Simulation summary

Pb4SnSeTe4 in Imm2 by GGA-PBE => distance from tin to the furthest atom in its first coordination sphere 3.238 Å
orthorhombic SSn in Pnma, biaxially strained by -1.2% in the (100) plane by rVV10 => distance from tin to the furthest atom in its first coordination sphere 2.703 Å, perpendicular strain ε_⊥ along the (100) normal 0.753 %
monoclinic Ge₄Si₃Sn₃ in Cm, biaxially strained by +1.6% in the (100) plane by GGA-PBE => distance from tin to the furthest atom in its first coordination sphere 2.713 Å, perpendicular strain ε_⊥ along the (100) normal -0.809 %
triclinic Ge₅Si₁₀Sn in P1, -1.2% uniaxial deformation along [010] by GGA-PBEsol => distance from tin to the furthest atom in its first coordination sphere 2.563 Å, mean strain normal to the load axis 0.258 %
orthorhombic SSe₅Sn₆ in Amm2 by rev-vdW-DF2 => distance from tin to the furthest atom in its first coordination sphere 3.041 Å
monoclinic PtS₄Sn in P2/m, pressure: 2 GPa by PBE+D3(BJ) => distance from tin to the furthest atom in its first coordination sphere 2.572 Å, dilatation ΔV/V -5.082 %
orthorhombic O₆SnSr₂Zr in Pmm2, pressure: 8 GPa by GGA-PBEsol => distance from tin to the furthest atom in its first coordination sphere 2.030 Å, dilatation ΔV/V -4.463 %
olivine-type Mg₂S₄Sn by GGA-PBE => distance from tin to the furthest atom in its first coordination sphere 2.432 Å
orthorhombic S₄SnTi in Imma, biaxially strained by -4.5% in the (001) plane by GGA-PBE => distance from tin to the furthest atom in its first coordination sphere 2.666 Å, perpendicular strain ε_⊥ along the (001) normal 3.913 %
monoclinic Cu₃Ni₃Sn₂ in Pm, pressure: 5 GPa by GGA-PBEsol => distance from tin to the furthest atom in its first coordination sphere 2.696 Å, dilatation ΔV/V -2.866 %
Sn2GeSi in Pmm2, +1.5% biaxial strain in the (001) plane by GGA-PBEsol => distance from tin to the furthest atom in its first coordination sphere 2.773 Å, perpendicular strain ε_⊥ along the (001) normal -1.385 %
monoclinic O₈Sn₇Zn in Cm, +1% uniaxial deformation along [100] by rev-vdW-DF2 => distance from tin to the furthest atom in its first coordination sphere 2.396 Å, mean strain normal to the load axis -0.243 %
orthorhombic OSn in Cmc2₁ by PBE+D3(BJ) => distance from tin to the furthest atom in its first coordination sphere 2.423 Å
orthorhombic Ge₅SiSn₄ in Imm2, biaxially strained by +3% in the (001) plane by r2SCAN meta-GGA => distance from tin to the furthest atom in its first coordination sphere 2.797 Å, perpendicular strain ε_⊥ along the (001) normal -2.474 %
orthorhombic GeSn in Imm2 by GGA-PBE => distance from tin to the furthest atom in its first coordination sphere 2.866 Å
orthorhombic Ag₃CdSnZn₃ in Pmm2, biaxially strained by -1.6% in the (100) plane by GGA-PBEsol => distance from tin to the furthest atom in its first coordination sphere 3.341 Å, perpendicular strain ε_⊥ along the (100) normal 3.346 %
Mg4SnGeSi2N8 in P1 by GGA-PBE => distance from tin to the furthest atom in its first coordination sphere 2.084 Å
orthorhombic Ge₃Si₄Sn₃ in Imm2 by GGA-PBE => distance from tin to the furthest atom in its first coordination sphere 2.646 Å
orthorhombic CdCu₂S₂SnTe₂ in Fmm2 by GGA-PBEsol => distance from tin to the furthest atom in its first coordination sphere 2.745 Å
Ag3CuIn2Sn2 in Pm, +1.6% biaxial strain in the (100) plane by GGA-PBE => distance from tin to the furthest atom in its first coordination sphere 3.766 Å, perpendicular strain ε_⊥ along the (100) normal -2.024 %
monoclinic Ag₂Cu₃NiSn₂ in Pm, biaxially strained by -3% in the (100) plane by GGA-PBE => distance from tin to the furthest atom in its first coordination sphere 3.263 Å, perpendicular strain ε_⊥ along the (100) normal 5.263 %
monoclinic MoS₆Sn₂ in C2/m, -2% uniaxial deformation along [100] by rev-vdW-DF2 => distance from tin to the furthest atom in its first coordination sphere 2.606 Å, mean strain normal to the load axis 0.694 %
monoclinic GeN₈Si₂Sn₃ in C2, biaxially strained by +1.5% in the (001) plane by GGA-PBEsol => distance from tin to the furthest atom in its first coordination sphere 2.073 Å, perpendicular strain ε_⊥ along the (001) normal -0.828 %
orthorhombic Ge₄SiSn₃ in Amm2 by GGA-PBE => distance from tin to the furthest atom in its first coordination sphere 2.791 Å
orthorhombic PdSn₄ in Ccce by r2SCAN meta-GGA => distance from tin to the furthest atom in its first coordination sphere 2.810 Å
orthorhombic O₅SnW in Pmn2₁, -1.5% uniaxial deformation along [100] by GGA-PBE => distance from tin to the furthest atom in its first coordination sphere 2.132 Å, mean strain normal to the load axis 0.511 %
monoclinic HfS₈Sn₃ in P2/m, biaxially strained by +0.5% in the (001) plane by PBE+D3(BJ) => distance from tin to the furthest atom in its first coordination sphere 2.626 Å, perpendicular strain ε_⊥ along the (001) normal -0.376 %
orthorhombic AlLa₂PtSn₂ in Imm2, biaxially strained by +2.4% in the (001) plane by GGA-PBE => distance from tin to the furthest atom in its first coordination sphere 2.658 Å, perpendicular strain ε_⊥ along the (001) normal -1.759 %
MnFe5Sn2Ge2 in Cm, +2% uniaxial strain along [100] by GGA-PBE => distance from tin to the furthest atom in its first coordination sphere 3.030 Å, mean strain normal to the load axis -0.515 %
monoclinic Ge₂Se₃Sn₂Te in Pm, -0.8% uniaxial deformation along [010] by rev-vdW-DF2 => distance from tin to the furthest atom in its first coordination sphere 3.496 Å, mean strain normal to the load axis 0.228 %
Au3Cu3Sn2 in Amm2, +4.5% uniaxial strain along [100] by GGA-PBEsol => distance from tin to the furthest atom in its first coordination sphere 3.006 Å, mean strain normal to the load axis -2.180 %
monoclinic GeN₄SiSn in Pm, biaxially strained by +1% in the (001) plane by GGA-PBE => distance from tin to the furthest atom in its first coordination sphere 2.111 Å, perpendicular strain ε_⊥ along the (001) normal -0.835 %